Computed values

Q: What does r²SCAN give for InMg2Sr (space group Cmcm, No. 63)?
A: The electrons per atom (filled shells, In 5s) is 1.7, the band centre from the Fermi level (filled shells, In 5s) is -5.45 eV, the electrons per atom (filled shells, In 5p) is 3.7 and the band centre from the Fermi level (filled shells, In 5p) is -1.56 eV.

Task: estimate the r²SCAN result for CaMg2Ag2Sn2 (space group R-3m).
Answer: electrons per atom (filled shells, Ag 4d) 9.8, band centre from the Fermi level (filled shells, Ag 4d) -5.38 eV, electrons per atom (filled shells, Sn 5s) 1.7, band centre from the Fermi level (filled shells, Sn 5s) -7.51 eV, electrons per atom (filled shells, Sn 5p) 4.0 and band centre from the Fermi level (filled shells, Sn 5p) -2.34 eV

Task: estimate the r²SCAN result for Pt2YBaP2 (space group P-3m1, No. 164).
Answer: electrons per atom (filled shells, P 3p) 4.0 and band centre from the Fermi level (filled shells, P 3p) -3.59 eV

Task: estimate the r²SCAN result for Na3Ga(SO4)3 (space group R-3).
Answer: electrons per atom (filled shells, Ga 4s) 0.5, band centre from the valence band top (filled shells, Ga 4s) -8.27 eV, electrons per atom (filled shells, Ga 4p) 0.9, band centre from the valence band top (filled shells, Ga 4p) -6.43 eV, electrons per atom (filled shells, S 3p) 1.2 and band centre from the valence band top (filled shells, S 3p) -5.93 eV

Task: estimate the r²SCAN result for Cu2PtPd6 (space group P42/mnm, No. 136).
Answer: electrons per atom (filled shells, Pd 4d) 9.3, band centre from the Fermi level (filled shells, Pd 4d) -2.64 eV, electrons per atom (filled shells, Pt 5d) 9.0, band centre from the Fermi level (filled shells, Pt 5d) -3.03 eV, electrons per atom (filled shells, Cu 3d) 9.8 and band centre from the Fermi level (filled shells, Cu 3d) -2.02 eV

Q: What does r²SCAN give for Ga3In5Mg3 (space group P-62m, No. 189)?
A: The electrons per atom (filled shells, Ga 4p) is 2.3 and the band centre from the Fermi level (filled shells, Ga 4p) is -3.32 eV.

Q: What does r2SCAN+rVV10 give for C24H36N2O4S2 (space group P-1, No. 2)?
A: The electrons per atom (filled shells, C 2p) is 3.0, the band centre from the valence band top (filled shells, C 2p) is -4.47 eV, the electrons per atom (filled shells, H 1s) is 0.7, the band centre from the valence band top (filled shells, H 1s) is -4.95 eV, the electrons per atom (filled shells, O 2p) is 4.8 and the band centre from the valence band top (filled shells, O 2p) is -3.22 eV.

Task: estimate the r²SCAN result for AmNa5O6 (space group C2/m, No. 12).
Answer: electrons per atom (filled shells, Am 6d) 1.7, band centre from the valence band top (filled shells, Am 6d) -3.67 eV, electrons per atom (filled shells, Am 5f) 5.9, band centre from the valence band top (filled shells, Am 5f) -1.66 eV, electrons per atom (filled shells, O 2p) 4.8 and band centre from the valence band top (filled shells, O 2p) -2.37 eV

Q: What does r²SCAN give for Zr4GaC2Bi (space group P-6m2, No. 187)?
A: The electrons per atom (filled shells, Zr 4d) is 2.9, the band centre from the Fermi level (filled shells, Zr 4d) is -2.70 eV, the electrons per atom (filled shells, Ga 4s) is 1.3, the band centre from the Fermi level (filled shells, Ga 4s) is -5.78 eV, the electrons per atom (filled shells, Ga 4p) is 2.2 and the band centre from the Fermi level (filled shells, Ga 4p) is -1.84 eV.

Task: estimate the r²SCAN result for GaNi2Ti2 (space group Immm, No. 71).
Answer: electrons per atom (filled shells, Ga 4p) 2.8 and band centre from the Fermi level (filled shells, Ga 4p) -3.34 eV

Q: What does r²SCAN give for Ni2IrInB (space group P4/mmm)?
A: The electrons per atom (filled shells, In 5p) is 2.2, the band centre from the Fermi level (filled shells, In 5p) is -4.21 eV, the electrons per atom (filled shells, B 2p) is 2.7 and the band centre from the Fermi level (filled shells, B 2p) is -5.23 eV.

Task: estimate the r2SCAN+rVV10 result for Ag3Sc3HfTe8 (space group R-3m).
Answer: electrons per atom (filled shells, Ag 4d) 9.9, band centre from the valence band top (filled shells, Ag 4d) -4.18 eV, electrons per atom (filled shells, Sc 3d) 1.7, band centre from the valence band top (filled shells, Sc 3d) -2.63 eV, electrons per atom (filled shells, Hf 5d) 2.7 and electrons per atom (filled shells, Te 5s) 1.8

Task: estimate the r²SCAN result for LuSc2Pd4Si4 (space group Immm).
Answer: electrons per atom (filled shells, Pd 4d) 9.2, band centre from the Fermi level (filled shells, Pd 4d) -4.11 eV, electrons per atom (filled shells, Si 3p) 3.1 and band centre from the Fermi level (filled shells, Si 3p) -3.49 eV

Task: estimate the r2SCAN+rVV10 result for ScBiTl2Te4 (space group P2/m, No. 10).
Answer: electrons per atom (filled shells, Sc 3d) 1.6, band centre from the valence band top (filled shells, Sc 3d) -2.57 eV, electrons per atom (filled shells, Te 5s) 1.8, band centre from the valence band top (filled shells, Te 5s) -11.28 eV, electrons per atom (filled shells, Te 5p) 4.5 and band centre from the valence band top (filled shells, Te 5p) -2.75 eV

Task: estimate the r²SCAN result for Sn2Al3CuCa3 (space group P-62m, No. 189).
Answer: electrons per atom (filled shells, Sn 5p) 3.6 and band centre from the Fermi level (filled shells, Sn 5p) -2.19 eV

Task: estimate the r²SCAN result for RhAgSrF6 (space group P312, No. 149).
Answer: electrons per atom (filled shells, Ag 4d) 10, band centre from the valence band top (filled shells, Ag 4d) -0.84 eV, electrons per atom (filled shells, Rh 4d) 7.0, band centre from the valence band top (filled shells, Rh 4d) -1.92 eV, electrons per atom (filled shells, F 2p) 5.6 and band centre from the valence band top (filled shells, F 2p) -4.37 eV

Q: What does r²SCAN give for Nb9Ni4Si (space group I4/mcm)?
A: The electrons per atom (filled shells, Nb 4d) is 4.3, the band centre from the Fermi level (filled shells, Nb 4d) is -2.22 eV, the electrons per atom (filled shells, Ni 3d) is 8.7, the band centre from the Fermi level (filled shells, Ni 3d) is -2.32 eV, the electrons per atom (filled shells, Si 3p) is 2.8 and the band centre from the Fermi level (filled shells, Si 3p) is -3.86 eV.

Q: What does r2SCAN+U give for BiCrAsO6 (space group C2)?
A: The electrons per atom (filled shells, Bi 6s) is 1.8, the band centre from the valence band top (filled shells, Bi 6s) is -8.44 eV, the electrons per atom (filled shells, Bi 6p) is 1.2, the band centre from the valence band top (filled shells, Bi 6p) is -4.52 eV, the electrons per atom (filled shells, Cr 3d) is 3.9 and the band centre from the valence band top (filled shells, Cr 3d) is -3.11 eV.

Task: estimate the r²SCAN result for Co9MoTa2 (space group P4/mmm, No. 123).
Answer: electrons per atom (filled shells, Ta 5d) 4.1, band centre from the Fermi level (filled shells, Ta 5d) -3.36 eV, electrons per atom (filled shells, Mo 4d) 5.3, band centre from the Fermi level (filled shells, Mo 4d) -3.65 eV, electrons per atom (filled shells, Co 3d) 7.9 and band centre from the Fermi level (filled shells, Co 3d) -2.00 eV

Task: estimate the r²SCAN result for PtMg3Y3Ge2 (space group P-62m, No. 189).
Answer: electrons per atom (filled shells, Ge 4p) 3.6 and band centre from the Fermi level (filled shells, Ge 4p) -2.23 eV

Q: What does r2SCAN+rVV10 give for Y2CaO2 (space group I4/mmm, No. 139)?
A: The electrons per atom (filled shells, Y 4d) is 1.4, the band centre from the Fermi level (filled shells, Y 4d) is -4.16 eV, the electrons per atom (filled shells, O 2p) is 4.9 and the band centre from the Fermi level (filled shells, O 2p) is -5.54 eV.

Task: estimate the r²SCAN result for SnWTi2 (space group P4/mmm, No. 123).
Answer: electrons per atom (filled shells, Sn 5p) 3.1 and band centre from the Fermi level (filled shells, Sn 5p) -3.61 eV

Task: estimate the r2SCAN+rVV10 result for C10H8Br2Cl2CuN2 (space group P21/c).
Answer: electrons per atom (filled shells, N 2p) 3.5, band centre from the valence band top (filled shells, N 2p) -5.50 eV, electrons per atom (filled shells, H 1s) 0.7, band centre from the valence band top (filled shells, H 1s) -6.61 eV, electrons per atom (filled shells, Cu 3d) 9.4 and band centre from the valence band top (filled shells, Cu 3d) -2.27 eV

Task: estimate the r²SCAN result for zinc blödite (Na2Zn(SO4)2·4H2O).
Answer: electrons per atom (filled shells, Zn 3d) 10, band centre from the valence band top (filled shells, Zn 3d) -3.57 eV, electrons per atom (filled shells, H 1s) 0.4, band centre from the valence band top (filled shells, H 1s) -6.99 eV, electrons per atom (filled shells, S 3p) 1.2 and band centre from the valence band top (filled shells, S 3p) -5.76 eV